Formula, Case, Functional, Remark, Shortest bond length Ru-Ru [Å], Longest bond length Ru-Ru [Å], Bond length Ru-F (to the adsorbate) [Å]
bare Ru(0001), "surface Ru atom (bonded to 9 Ru, and to F of the adsorbate; level with the adsorbate-free surface's top heavy atom; one of 11 alike) beside the adsorbed product of the step WF4* → WF3* + F* (earlier: WF6 dissociates at its bond to F, then the fragment gives F to the face), coverage 0.99 per nm²", r²SCAN+rVV10, the product may have lower forms, 2.56, 2.77, 2.25